Computed values

| Crystal | Case | Functional | Remark | Quadrupole coupling C_Q of ¹⁷O [MHz] | Field-gradient asymmetry η |
|---|---|---|---|---|---|
| amorphous phase of InGaZnO<sub>4</sub> (3 K/ps quench) | O atom (bonded to 2 In and 1 Zn; 2.93 Å from the defect) at an O vacancy (charge 0; the missing O was bonded to 1 In, 1 Ga and 2 Zn; nearest metals In at 1.5 Å, Ga at 1.8 Å, Zn at 2.2 Å, Zn at 2.7 Å and Ga at 3.5 Å) | DFT-r2SCAN | such values missed their lab check; a learned potential made the glass; includes a lasting rearrangement of the glass | 5.32 | 0.44 |